Computed values

DFT-LDA gives Mg$_3$Hg$_2$ZnTe$_6$ (space group P3m1) a mean atomic volume of 32.6 Å³ per atom.
rVV10 gives TeSe$_7$O$_{18}$ (space group R3) a mean atomic volume of 13.5 Å³ per atom.
mBEEF gives RbGaC$_2$O$_6$ (space group R$\bar{3}$) a mean atomic volume of 13.0 Å³ per atom.
r²SCAN+rVV10 gives HfPdNi (space group I4mm) a mean atomic volume of 15.2 Å³ per atom.
HISS gives SrSn$_4$Se$_5$ (space group Immm) (-3% strain applied along the [010] axis) a mean atomic volume of 27.3 Å³ per atom.
DFT-LDA predicts that MgRhZnGa (space group F$\bar{4}$3m) has a mean atomic volume of 14.1 Å³ per atom.
r2SCAN meta-GGA predicts that Ag$_2$CdSiSe$_2$Te$_2$ (space group C2) has a mean atomic volume of 28.5 Å³ per atom.
r2SCAN meta-GGA gives SiSn (space group Amm2) a mean atomic volume of 27.2 Å³ per atom.